Cu₂InAlS₂Se₂ (P1), Pb_In defect, 1/4 substitution | N12 (remark: doubtful: it includes the strain energy of another functional's geometry) | energy of substitution 1.22 eV
BiSbAs₂ (R3m), Ge_Sb defect, 1/7 substitution | HSE06+D3(BJ) | energy of substitution -0.01 eV
TiRh5 (Cmmm), Zr substituting for Ti, 1 in 6 | SevenNet-0 (machine-learned potential) | energy of substitution -0.22 eV
Pb₇S₃SeTe₃ (Cm), Bi_Pb defect (site 4 of 7), 1/21 substitution | N12 (remark: doubtful: it includes the strain energy of another functional's geometry) | energy of substitution 0.85 eV
InSb-IV (Cmcm), Cu substituting for In (site 2 of 2), 1 in 12 | HSE06 (remark: doubtful: it includes the strain energy of another functional's geometry) | energy of substitution 0.90 eV
Cu₂ZnSiSe₃Te (Cm), Hg_Cu defect, 1/8 substitution | HSE06 (remark: doubtful: it includes the strain energy of another functional's geometry) | energy of substitution 1.82 eV
calcium titanium oxide (CaTi₂O₄) (Cmcm), Al_Ti defect, 1/12 substitution | GAM | energy of substitution 0.65 eV
ZrSnS₂Se₂ (C2/m), Te_Se defect (next to 1 Sn and 2 Zr), 1/8 substitution | SOGGA (remark: doubtful: it includes the strain energy of another functional's geometry) | energy of substitution 0.52 eV
Zr3GaN2 (P63/mmc), Zn substituting for Ga, 1 in 6 | MACE-MPA-0 (machine-learned potential) | energy of substitution 0.70 eV
AlB2-type manganese diboride, Cd_Mn defect, 1/8 substitution | PBEsol | energy of substitution 5.54 eV
Ti-Pt-Pd compound Ti₂Pt₉Pd (P4/mmm), Ni_Pt defect (site 2 of 4), 1/18 substitution | HSE06 (remark: doubtful: it includes the strain energy of another functional's geometry) | energy of substitution 0.58 eV
TaNi4Cu (F-43m), Pd substituting for Ni, 1 in 16 | HSE06 (remark: doubtful: it includes the strain energy of another functional's geometry) | energy of substitution 0.20 eV
MgCd4S3Se2 (Cm), Li substituting for Cd (next to 4 Se), 1 in 12 | OFR2 (remark: doubtful: it includes the strain energy of another functional's geometry) | energy of substitution 0.05 eV
ordered Mg₀.₅Cd₀.₅S (P4̄m2), Zn_Mg defect, 1/8 substitution | r2SCAN | energy of substitution 1.42 eV
Hf₃Zr₃CN₃ (P1), Ta_Zr defect (next to 2 C and 4 N), 1/9 substitution | PET-MAD-S 1.6 (machine-learned potential) | energy of substitution 1.19 eV
ordered Sn₀.₀₆₂₅Ge₀.₃₇₅Si₀.₅₆₂₅ (Pm), Pb_Si defect (site 1 of 9), 1/18 substitution | LDA | energy of substitution 0.82 eV
ordered HfS₀.₅Se₁.₅ (P2/m), Br_S defect, 1/4 substitution | rev-vdW-DF2 (remark: doubtful: it includes the strain energy of another functional's geometry) | energy of substitution 0.35 eV
magnesium orthovanadate (Mg₃V₂O₈) (Cmce), Pt_Mg defect (site 1 of 2), 1/6 substitution | PBEsol | energy of substitution 6.88 eV
Ta2V3Ni (R-3m), Mo substituting for Ta, 1 in 8 | PBEsol | energy of substitution 0.41 eV
rutile GeO2 (P42/mnm), Ta substituting for Ge, 1 in 16 | r2SCAN (remark: doubtful) | energy of substitution -1.94 eV
Cu2HgGeSe2Te2 (C2), In substituting for Hg, 1 in 4 | PBEsol | energy of substitution -0.07 eV
tin silicide (SnSi₅) (Cmc2₁), In_Si defect (site 2 of 5), 1/30 substitution | rev-vdW-DF2 (remark: doubtful: it includes the strain energy of another functional's geometry) | energy of substitution 0.78 eV
Zr₇C₃N₄ (Cm), B_C defect (site 2 of 3), 1/9 substitution | r2SCAN | energy of substitution 1.13 eV
zirconium cobalt germanide (ZrCo₆Ge₆) (Immm), Si_Ge defect (site 3 of 3), 1/12 substitution | r2SCAN+SOC (remark: doubtful: it includes the strain energy of another functional's geometry) | energy of substitution -0.66 eV